Calculated properties

With r2SCAN, we obtain for the (100) surface of K₂AuP in Cmcm, no. 63 an ionisation energy of 1.60 eV.